Computed values

Task: estimate the r2SCAN result for ZrAl8C7 [R-3m].
Answer: G 132 GPa and elastic modulus 317 GPa

Q: What does r2SCAN give for NbRe<sub>2</sub>N<sub>2</sub> [P6<sub>3</sub>/mmc, No. 194]?
A: The G is 228 GPa and the elastic modulus is 570 GPa.

Q: What does r2SCAN give for YFe<sub>11</sub>Si [P4/nmm, No. 129]?
A: The G is 43 GPa and the elastic modulus is 115 GPa.

Task: estimate the r2SCAN result for Ta<sub>3</sub>W<sub>2</sub>Ni<sub>4</sub> [R-3m, No. 166].
Answer: G 126 GPa and elastic modulus 325 GPa

Task: estimate the r²SCAN+rVV10 result for HfPo<sub>2</sub> [P-3m1, No. 164].
Answer: G 18 GPa and elastic modulus 44 GPa

Q: What does r2SCAN give for Rb<sub>4</sub>Nb<sub>9</sub>O<sub>16</sub> [C2/m, No. 12]?
A: The G is 64 GPa and the elastic modulus is 164 GPa.

Q: What does r2SCAN give for G-phase V<sub>6</sub>Ni<sub>16</sub>Si<sub>7</sub>?
A: The G is 107 GPa and the elastic modulus is 272 GPa.

Task: estimate the PBEsol result for Cr<sub>5</sub>B<sub>4</sub> [P4<sub>2</sub>/mmc, No. 131].
Answer: G 220 GPa and elastic modulus 535 GPa